DFT results

## gaseous AlCl, name: aluminium monochloride
r2SCAN-D4//ωB97X-D3(BJ) results
remark: not checked against measurements; more diffuse functions might bind the anion more
adiabatic electron affinity Eea: 0.32 eV
vertical photodetachment energy of the anion: 0.41 eV